[RPBE ΔSCF on r²SCAN+rVV10 geometries] gaseous 2,2,6,6-tetramethyl-3,5-heptanedione (enol) (Hthd), C atom (bonded to H and 2 C), isolated molecule: C 1s CEBE (vs. vacuum, calibrated to one measured line) = 289.61 eV, carbon 1s core-electron binding energy shift (ΔCEBE) from C bonded to 4 H in gaseous CH4 = -1.23 eV
[HSE06 ΔSCF] HfO2/SiO2 on Si(001), O atom (bonded to 2 Si at 1.64 Å with an angle of 149°; 1.6 Å from the defect's centre; at the Si/SiO2 interface at the channel's lower face) at a Si dangling bond (backed by two Si and one O) (charge 0; spin moment 1 μB; 0.5 Å into the Si from the Si/SiO2 interface at the channel's lower face) in a stack (remark: atoms' shifts narrowly missed their lab check; one small model of the interface; the mean of any spin-split line): shift in the oxygen 1s binding energy from its average in the interior of the amorphous SiO2 on the channel's upper face in the structure without the defect = -1.27 eV
[optB86b-vdW on r²SCAN geometries] CoSi2 (Fm-3m, cubic), silver diffusion via vacancies, Si-site species + V_Si pair, chemical-potential range cut off by elemental precipitation or spontaneous vacancies, stability against other compounds not imposed (remark: the same calculation in r2SCAN missed its lab check; a structure wasn't relaxed in its final electronic state; an upper bound; diffusion in real samples may be far faster): diffusion activation energy at the equilibrium vacancy concentration under Co-rich conditions = 2.23 eV, diffusion activation energy at the equilibrium vacancy concentration under Si-rich conditions = 2.90 eV
[RPBE] O interstitial at the (112)[1-10] symmetric tilt GB in θ-CuAl2, 1 solute atom per 0.83 nm² (remark: not checked against measurements; the fracture surfaces are metastable): change in Griffith work of interfacial separation per solute atom (Rice-Wang, negative if embrittling), solute at the energetically preferred site on either fracture surface = -0.27 eV
[r²SCAN+rVV10] one Mn atom on free-standing monolayer 1T-SnS2 with two S vacancies, one in each face and as close as they can be, at the transition state for passing through: energy required to deform the sheet = 2.47 eV
[transition-state theory on rev-vdW-DF2//r²SCAN+rVV10] amorphous Al2O3 film surface with an areal OH density of 7.2/nm², MoCl5 adsorbed on a full inhibitor layer of methanethiol (bound by MeSH + OH* → CH3S* + H2O; 4.5 per nm²), less one molecule per cell,, simulation cell cross-section 1.11 nm² (remark: not checked against measurements; one patch of a glass that a learned potential made; the slab has a lower form; with estimated vibrations): Arrhenius E_des for intact molecular desorption at 400 °C = 1.43 eV, log10[k_des,mol (s⁻¹)] at 250 °C = 5.6, log10[k_des,mol (s⁻¹)] at 400 °C = 8.7, log10[k_des,mol (s⁻¹)] at 550 °C = 10.7
[rev-vdW-DF2] amorphous SiO2 with 4.1 OH per nm², band of the rock of CH3 bonded to Si (mixed with the antisymmetric Si-C stretch of CH3 bonded to Si; the 3rd highest in wavenumber of 3 such; 3 modes per cell) at the reacting site after the step O-H* + SiMe3(OEt) → O-SiMe3* + EtOH, 1.5 nm² cell (remark: such values missed their lab check in r2SCAN+rVV10; one small patch, and a learned potential made the glass; the product may have lower forms): harmonic band position averaged over modes with intensities as weights = 678 cm-1
[r²SCAN+rVV10] bare copper(111), thiophene adsorbed, simulation cell cross-section 0.88 nm²: change in the cell's dipole moment on adsorption (positive if its positive end points outward) = 0.48 e Å, work-function shift on adsorption = -0.96 eV, ΔE_ZPE of adsorption = 0.00 eV, harmonic ΔS of adsorption at 250 °C and 1 bar = -146 J/(mol K)
[rev-vdW-DF2] otherwise H-terminated Si(001)-2×1, band of the antisymmetric Si-H stretch of SiH3 bonded to Ge (2 modes per cell) at the reacting site after the step SiH3CH3(g) → SiH3* + CH3* (at neighbouring atoms of two dimers in one row (bare Ge and bare Ge)), supercell cross-section 2.4 nm² (remark: the product may have lower forms): avg. bond length (stretching bonds) = 1.496 angstrom
[DD-PBE0] one N atom replacing one O atom in a-Ga2O3, O site originally coordinated by four Ga atoms at 1.86, 1.94, 2.05 and 2.08 Å (remark: a learned potential made the glass; not checked against measurements, and a related check on crystals missed; one site in one model): (+/-) thermodynamic transition level below the conduction band edge = 1.93 eV, (+/-) thermodynamic transition level above the valence band edge = 2.99 eV
[r²SCAN with HSE06 band edges] GaN, Hf(Ga), Δμi = 0 for all elements, relative to the elemental phases (remark: not checked against measurements): E_form (EF at midgap) = -2.16 eV, ground-state defect charge for EF − EV = Eg/2 = 1 e
[r²SCAN+rVV10//rev-vdW-DF2] surface reaction between Al(CH3)3* and MoF6* giving Al(CH3)3F* and MoF5* on molybdenum (110) (remark: this method puts whole depositions too far uphill; an adsorbed state has a lower form, perhaps behind a barrier): reaction energy at infinite separation of the adsorbed species = -1.70 eV
[HSE06 on r²SCAN+rVV10 geometries] a free-standing (0001) film of 4 cation layers cut from hexagonal (P-3m1) La2O3, indexed on a 3.9 × 3.9 × 6.1 Å cell, bare (remark: this method missed its lab check; the k-mesh can miss a band edge): ionisation potential from the bulk valence band maximum averaged over the two faces = 6.29 eV
[ωB97M-V//PBE0-D3(BJ)] gas-phase reaction SiH2(NEt2)2 + HF → SiH2F(NEt2) + HNEt2 (remark: not checked against measurements; the barrier from the reactants' complex may be much higher): enthalpy of activation at 298 K (one step, relative to separated reactants) = 4.6 kJ mol⁻¹, Gibbs free energy of activation at 298 K and 1 bar (one step, relative to separated reactants) = 52 kJ mol⁻¹, Gibbs free energy of activation at 500 K and 1 bar (one step, relative to separated reactants) = 84 kJ mol⁻¹, Gibbs free energy of activation at 700 K and 1 bar (one step, relative to separated reactants) = 117 kJ mol⁻¹
[r2SCAN] underdense amorphous InGaZnO4 of density 5.24 g/cm³, O atom (bonded to 1 In and 2 Zn; 3.00 Å from the defect) at an O vacancy holding one H (charge +1; as H on metal; the missing O was bonded to 2 Ga and 1 Zn; nearest metals Ga at 1.8 Å, Zn at 2.0 Å, Ga at 2.7 Å, Zn at 3.1 Å and Zn at 3.6 Å) (remark: not checked against measurements; a learned potential made the glass; without the cell's charged background, about 0.2 eV higher per unit of positive charge; with the core hole its sign may differ): ΔEB(O 1s, initial state) with respect to the pristine-film O average = 0.18 eV, initial-state ΔBE(O 1s) vs. the same atom without the defect = 0.21 eV
[PBEsol ΔSCF on r²SCAN+rVV10 geometries] clean (0001) surface of cobalt, O atom (bonded to 3 Co of the surface) of the adsorbed product of the step MoO2Cl2 → MoOCl2* + O*, coverage = 1.19/nm2 (remark: not checked against measurements; the product may have lower forms): O 1s binding energy shift relative to O bonded to Mo in gas-phase MoO2Cl2 (work function of the adsorbate-free surface added) = -3.64 eV
[rev-vdW-DF2] CH2OH adsorbed on Al/Ir-terminated IrAl(110): sum of net atomic Bader charges over the adsorbate = -0.39 e, ΔΦ_ads at an area of 1.02 nm² per adsorbate = -0.57 eV, highest-frequency harmonic mode of the adsorbate = 3570 cm-1
[HSE06 on r²SCAN geometries] amorphous GaZnO_x (Ga/Zn = 1/5), O atom (bonded to 4 Zn at 1.96 to 2.04 Å), quenched sample no. 1, free of defects (remark: such values missed their lab check; a learned potential made the glass): C_Q(¹⁷O) = 2.19 MHz
[r²SCAN ΔSCF] amorphous 1:1:2 indium-gallium-zinc oxide, Zn atom (neighbours O at 1.90, 1.98, 2.02 and 2.06 Å; nearest metal Zn at 3.05 Å; 2.55 Å from the defect) at interstitial H (charge +1; as a hydroxyl; nearest metals Zn at 2.5 Å, Zn at 2.6 Å, In at 2.8 Å, Zn at 2.8 Å and Zn at 2.9 Å) (remark: not checked against measurements; a learned potential made the glass; without the cell's charged background, about 0.2 eV higher per unit of positive charge): ΔEB(Zn 2p) with respect to the pristine-film Zn average = -0.14 eV
[transition-state theory on rev-vdW-DF2//r²SCAN+rVV10 (no better than guessing on published processes)] bare Mo(110) versus amorphous SiO2 with 4.1 OH per nm², initial uptake of bis(tert-butylimido)bis(dimethylamido)molybdenum after the inhibitor pyridine (100 Pa; a layer with a one-molecule gap in each cell wherever it stays), precursor at 10 Pa (remark: this method missed its lab check on sticking probabilities; first steps on ideal surfaces, not a film's selectivity; one patch of a glass that a learned potential made; the limits are for a further step that takes 1 s or no time; the slab has a lower form; this approach missed its lab check on selectivity; uptake on Mo(110) is rough; uptake on SiO2 may be too high): minimum log10 ratio of the uptake rate on Mo(110) to that on SiO2 at 150 °C = -29.5, minimum log10 ratio of the uptake rate on Mo(110) to that on SiO2 at 250 °C = -25.9, minimum log10 ratio of the uptake rate on Mo(110) to that on SiO2 at 350 °C = -24.0, upper limit of the common logarithm of the uptake rate on Mo(110) divided by that on SiO2, 150 °C = -25.5, upper limit of the common logarithm of the uptake rate on Mo(110) divided by that on SiO2, 250 °C = -22.6, upper limit of the common logarithm of the uptake rate on Mo(110) divided by that on SiO2, 350 °C = -20.5
[rev-vdW-DF2//r²SCAN+rVV10] amorphous Si3N4 with surface densities of 4.3 NH2 and 4.3 NH per nm², MoCl5 adsorbed on a full inhibitor layer of benzoic acid (bound by PhCOOH + NH2* → C7H5O2* + NH3; 4.3 per nm²), simulation cell cross-section 1.16 nm² (remark: not checked against measurements; one patch of a glass that a learned potential made; the slab has a lower form): molecular adsorption energy (negative if bound) = -0.59 eV
[RPBE//r²SCAN+rVV10] hydroxylated rutile SnO2(110) (4.7 terminal OH nm⁻², 4.7 bridging OH nm⁻²), reaction O-H* + In(NMe2)3 → O-In(NMe2)2* + HNMe2 (first ligand exchange), periodic surface cell, 1.29 nm² (remark: not checked against measurements; sensitive to the slab's thickness): overall reaction energy, from separated reactants to separated products = -0.25 eV, energy of reaction from isolated reactants to adsorbed products, before any product desorbs = -0.98 eV, ΔE_des of the gaseous product = 0.73 eV
[r²SCAN-D4//ωB97X-D3(BJ)] the gas-phase ion-pair formation e⁻ + MoF6 → MoF5⁺ + F⁻ + e⁻ (remark: not checked against measurements): thermodynamic threshold (T = 0 K) = 10.56 eV
[RPBE ΔSCF on r²SCAN+rVV10 geometries] Ru(0001), with a quarter layer of O in hcp hollows (2×2), C atom (bonded to H and 2 C) of intact adsorbed hexafluoroacetylacetone (enol), coverage 0.99 per nm² (remark: not checked against measurements): core-level C 1s binding-energy shift (relative to C bonded to H and 2 C in gaseous Hhfac, after adding the adsorbate-free surface's work function) = -2.44 eV
[TASK on r²SCAN geometries] Te-substituted InP (F-43m, 1.56% Te occupancy on the P site, 3.1×10²⁰ cm⁻³), without spin-orbit coupling, r2SCAN+rVV10 cell size and shape kept as before doping, periodically spaced neutral dopants (remark: not checked against measurements): dopant-induced VB edge shift (host-core reference) = -0.021 eV, unfolded spectral weight of the valence band maximum = 99 %, Te-projected weight of the valence-band edge = 1.1 %, shift of the conduction band minimum on doping, referenced to the host atomic cores = -0.025 eV, unfolded weight at the conduction band edge Ec = 99 %, tellurium character of the conduction band edge = 0.4 %
[a collision-limit estimate on ωB97M(2)//PBE0-D3(BJ)] gas-phase reaction [In(CF3)3]2 → 2 In(CF3)3 (remark: not checked against measurements; the dimer is a loose pair): upper limit of log10 k∞ (k∞ in s⁻¹) at 200 °C = 12.8
[r²SCAN+rVV10] Hf0.5Zr0.5O2 (polar orthorhombic, No. 29) doped with Ga on 6.25% of cation sites and F on 3.12% of anion sites, σ = 0, one Hf15Zr15Ga2O62F2 SQS supercell, coherent polarization reversal with polar/spacer layer exchange (remark: not checked against measurements): end-point energy difference of the switching path (final minus initial) at fixed dopant arrangement = 34.8 meV per formula unit, spontaneous polarization Ps (half the switched charge along c) = 46.9 μC cm⁻²
[LAK on r²SCAN geometries] amorphous GaZnO_x (Ga/Zn = 2/1), Ga atom (neighbours O at 1.84, 1.85 and 1.90 Å; H at 1.63 Å; nearest metal Ga at 3.12 Å; 1.63 Å from the defect) at an O vacancy holding one H (charge 0; as H on metal; the missing O was bonded to 3 Ga; nearest metals Ga at 1.6 Å, Ga at 1.9 Å, Ga at 2.1 Å, Ga at 3.6 Å and Ga at 3.6 Å) (remark: a learned potential made the glass; this form is never the stable one in HSE06): local s spin magnetization inside the PAW sphere = 0.031 electrons, p-projected spin density integrated over the atomic PAW sphere = 0.038 electrons, spin-up minus spin-down d occupation in the atom's PAW sphere = 0.007 electrons
[HSE06+rVV10 on r²SCAN+rVV10 geometries] Au/1H-WS2 free-standing monolayer with a four-S vacancy cluster made of two adjacent empty columns (one Au atom), as adsorbed, periodic sheet model with 77 atoms: top filled electronic level, measured from the vacuum level on the side where the atom sits = -5.51 eV, ε_LUMO relative to E_vac on the atom's side = -4.65 eV
[r²SCAN+rVV10] P42/nmc tetragonal HfO2 containing 25% germanium on the metal sites, cell and ions relaxed to zero stress, single Hf24Ge8O64 SQS cell (remark: this method missed its lab check; the monoclinic phase is strongly distorted; the tetragonal cell is distorted, and is tetragonal only on average): energy above the monoclinic phase = 3.2 meV per formula unit
[rev-vdW-DF2] reaction SiHCH3* → CH3* + SiH* on Ni-terminated δ-Ni2Si(100) (axes b < a < c) (remark: this method missed its lab check): intrinsic activation energy of the surface step, from the adsorbed reactant = 0.96 eV
[harmonic transition-state theory on optB88-vdW//rev-vdW-DF2] dissociation of adsorbed WOBr2 into adsorbed WBr2 and O on W(110) (remark: the same calculation in rev-vdW-DF2 missed its lab check on barriers): log₁₀ of the forward rate constant kf (s⁻¹) at 200 °C = 9.0, log₁₀ of the forward rate constant kf (s⁻¹) at 300 °C = 9.5, log₁₀ of the forward rate constant kf (s⁻¹) at 400 °C = 10.0, log10 kb (s⁻¹ per site, unit coverages) at 300 °C = 1.6